compound & symmetry & system & functional & remark & result \\
\hline
CaIn & Pm$\bar{3}$m, #221 & - & DFT-r2SCAN & - & rate of change of the top mode's frequency with pressure 7.0 cm-1/GPa; Grueneisen coefficient of the highest-lying vibrational mode 1.70; lowest mode Grüneisen constant from 50 cm-1 upwards 1.7; bulk modulus 38 GPa \\
CaH2P4O12 & P21/c & - & DFT-HSE06 & - & electronic contribution to the dielectric constant 2.28; optical refractive index 1.51; n$_{max}$ − n$_{min}$ 0.029; normal-incidence reflectance below the band gap 0.041; electronic polarisability 17.5 Å³ per formula unit \\
AgAuSe & P2$_{1}$, #4 & temp. 300 K & r2SCAN+rVV10 & - & third- to second-order force ratio F$_{3}$/F$_{2}$ in percent at classical thermal displacements 25; four-phonon share of heat-carrying phonon scattering in per cent 23; percentage of κ$_{lat}$ carried by phonon coherences 18 \\
Li$_{4}$Ba$_{3}$Sb$_{4}$ & Immm, #71 & - & HSE06 with spin–orbit coupling & - & thermopower of the undoped material at 300 K assuming DOS-proportional scattering 30 μV K⁻¹; thermopower of the undoped material at 600 K assuming DOS-proportional scattering -26 μV K⁻¹; thermopower of the undoped material at 900 K assuming DOS-proportional scattering -55 μV K⁻¹ \\
Ba$_{4}$In$_{6}$O$_{13}$ & Iba2, #45 & - & DFT-r2SCAN & - & max. phonon frequency 731 cm-1; frequency of the uppermost LO branch as q → 0 731 cm-1; phonon band centre 265 cm-1; Debye temp. (from avg. phonon frequency) 509 K; largest phonon DOS gap 0 cm-1; vibrational zero-point energy 49.4 meV atom⁻¹ \\
KTeOF$_{3}$ & P4$_{2}$/n, #86 & - & DFT-r2SCAN & - & vibrational contribution to the free energy at 50 K 46 meV atom⁻¹; vibrational contribution to the free energy at 100 K 42 meV atom⁻¹; vibrational contribution to the free energy at 200 K 26 meV atom⁻¹; vibrational contribution to the free energy at 298 K 0.0 meV atom⁻¹; vibrational contribution to the free energy at 600 K -119 meV atom⁻¹; vibrational contribution to the free energy at 1000 K -335 meV atom⁻¹ \\
Ba2Mg2CuP3 & P63/mmc & - & DFT-r2SCAN & - & Ba-projected mean phonon frequency 89 cm-1; Mg-projected mean phonon frequency 247 cm-1; Cu-projected mean phonon frequency 112 cm-1; P-projected mean phonon frequency 228 cm-1 \\
monoclinic MgB$_{12}$C$_{2}$ & - & temp. 300 K & DFT-r2SCAN & - & lattice component of thermal conductivity (κ$_{l}$) 43 W/m·K; κ$_{L}$ (isotopically pure) 49 W/m·K; lattice contribution to the thermal conductivity with 100 nm grains 20 W/m·K; lattice heat diffusivity 17 mm²/s; ρc_v 2.44 MJ/(m³ K); anharmonic linewidth/frequency (heat-capacity-weighted, %) 0.28 \\
Li$_{3}$PrBi$_{2}$ & P$\bar{3}$m1, #164 & conduction electrons & r2SCAN with spin–orbit coupling & The undoped crystal's own electrons and holes change the coefficient by 10 μV/K or more up to 10²¹ per cm³ at 300 K, up to 10²¹ at 600 K and up to 10²¹ at 900 K, and the second set's often at heavier doping and lower temperature too. Those values hang on the overlap, and on giving electrons and holes the same relaxation time. r2SCAN can close a real gap. In the DFT code and without spin-orbit coupling, HSE06 gives these bands no gap & (S²σ/τ)_max at T = 300 K 7.7 ×10¹⁰ W/(m K² s); (S²σ/τ)_max at T = 600 K 22 ×10¹⁰ W/(m K² s); (S²σ/τ)_max at T = 900 K 36 ×10¹⁰ W/(m K² s) \\
Ag2PdF4 & I4/mmm & - & DFT-r2SCAN & - & vibrational contribution to the free energy at 50 K 36 meV atom⁻¹; vibrational contribution to the free energy at 100 K 30 meV atom⁻¹; vibrational contribution to the free energy at 200 K 8 meV atom⁻¹; vibrational contribution to the free energy at 298 K -24 meV atom⁻¹; vibrational contribution to the free energy at 600 K -164 meV atom⁻¹; vibrational contribution to the free energy at 1000 K -408 meV atom⁻¹ \\
CuWO4 & P-1 & at 600 K & DFT-r2SCAN & - & lattice component of thermal conductivity (κ$_{l}$) 2.7 W/m·K; κ$_{L}$ (isotopically pure) 2.7 W/m·K; lattice contribution to the thermal conductivity with 100 nm grains 2.2 W/m·K; lattice heat diffusivity 1.0 mm²/s; ρc_v 2.66 MJ/(m³ K); anharmonic linewidth/frequency (heat-capacity-weighted, %) 4.7 \\
LaScSe$_{3}$ & Pnma, #62 & temp. 300 K & r2SCAN+rVV10 & - & intragrain lattice thermal conductivity along a for a grain size of 100 nm 1.1 W/m·K; lattice thermal conductivity κ$_{L}$ of an individual 100 nm crystallite along the b axis 2.0 W/m·K; intragranular κ$_{lat}$ along the c axis (grain size 100 nm) 1.0 W/m·K \\